DFT results

At the rSCAN level, Fe6CN2 (space group P-31m) (at 10 GPa) shows a magnetic moment per atom of 1.21 Bohr magnetons per atom.
At the EAM (force field) level, monoclinic Pd4Au5 (space group C2/m) shows a bulk modulus of 175 GPa.
At the HSE06+D3(BJ) level, monoclinic Te2I (space group C2/m) shows a calculated minimum direct energy gap of 1.183 eV and a reciprocal of the direction-averaged inverse hole effective mass of 0.322 m₀.
According to r²SCAN, hexagonal MgGaB4 (space group P6/mmm) has a calculated electronic band gap of 0.00 eV.